First-principles data

CsCl-type YbIn(110) on a monoclinic ZrSe3(001) substrate by r2SCAN+rVV10 (remark: this method failed a lab check: work of separation) → ideal work of separation 1.68 J m-2
C15 ZrW2(111) on a trigonal Ge2Sb2Te5(0001) substrate by r2SCAN+rVV10 (remark: this method failed a lab check: work of separation) → ideal work of separation 2.83 J m-2
tetragonal AgGaSe2(110)/tetragonal AgAlSe2(110) heterojunction, fit 3 by r2SCAN+rVV10 with dielectric-dependent hybrid r2SCAN band edges (remark: this method missed its lab check) → Ev(AgGaSe2) - Ev(AgAlSe2) 0.42 eV, Ec(AgGaSe2) - Ec(AgAlSe2) -0.76 eV
tetragonal CuInS2(103)/tetragonal AgGaS2(103) heterojunction, fit 2 by r2SCAN+rVV10 (remark: not checked against measurements) → Ev(CuInS2) - Ev(AgGaS2) 0.69 eV, Ec(CuInS2) - Ec(AgGaS2) -0.54 eV
substitutional Zr on the Pt site at the PtSi(110)/Si0.5Ge0.5(111) interface, 0.63×10¹⁴ per cm² by r²SCAN (remark: another sort of site lies lower; an idealized interface; this method failed its lab check) → interfacial segregation energy relative to bulk PtSi -0.91 eV
Ta5B6/c-BN(110) interface by r²SCAN → interfacial energy per unit area (γ_int) 4.47 J m-2
TaCr2/Si(110) interface by r2SCAN with HSE06 band edges (remark: this method failed its lab check) → n-type SBH 0.42 eV, p-type SBH 0.70 eV
Al0.125Ga0.875As0.5625P0.4375/Ge1−xSnx (x = 0.03125) heterojunction, (110) orientation, at the in-plane lattice constant of Ge by HSE06 + SOC (remark: this method failed a lab check: barrier for electrons) → Ec(Ge0.96875Sn0.03125) - Ec(Al0.125Ga0.875As0.5625P0.4375) -0.269 eV
In0.0625Al0.875Ga0.0625As/In0.3125Ga0.6875P on GaAs(001) by HSE06 + SOC → Ec(In0.3125Ga0.6875P) - Ec(In0.0625Al0.875Ga0.0625As) 0.085 eV, Ev(In0.0625Al0.875Ga0.0625As) - Ev(In0.3125Ga0.6875P) -0.041 eV, theoretical band gap of In0.0625Al0.875Ga0.0625As 1.917 eV, theoretical band gap of In0.3125Ga0.6875P 1.960 eV
hexagonal NbN(10-11) on a TiO2(101) [I41/amd] substrate by r2SCAN+rVV10 (remark: this method failed a lab check: work of separation) → ideal work of separation 2.48 J m-2
I41/amd TiO2(112) on Cmc21 HfGeTe4(010) by r2SCAN+rVV10 with HSE06 band edges → Ev(TiO2) - Ev(HfGeTe4) -3.35 eV, Ec(TiO2) - Ec(HfGeTe4) -0.41 eV
Y3Si5/Si(001) interface, with O segregated at the interface by r2SCAN with HSE06 band edges (remark: this method failed its lab check) → n-type SBH 0.50 eV, p-type SBH 0.62 eV
In(101) on La2SiO5(100) (X1 oxyorthosilicate structure) by r2SCAN+rVV10 → interfacial separation 2.78 angstrom
P4/nmm ZrS(001) on P42/nmc HfO2(001) by r2SCAN+rVV10 → closest atomic contact across the interface 2.22 angstrom, dipole-induced potential shift at the interface -0.41 eV
Cd(0001) on top of corundum-structured Al2O3(01−12) by r2SCAN+rVV10 with HSE06 band edges → n-type SBH 3.55 eV
anti-Ruddlesden–Popper Ca4Bi2O(001)/monoclinic HfO2(11-1) heterojunction by r2SCAN+rVV10 with HSE06 band edges → Ev(Ca4Bi2O) - Ev(HfO2) 4.77 eV, Ec(Ca4Bi2O) - Ec(HfO2) 0.03 eV